We ran r2SCAN on the C_i-O_Ir defect pair (O off-center) in Ir (iridium) (Fm-3m, no. 225) (108-site supercell, 4.39 Å apart, sharing no host neighbours, C beside 6 Ir, O beside 3 Ir) and found that its displacement of O off the lattice site is 1.12 Å.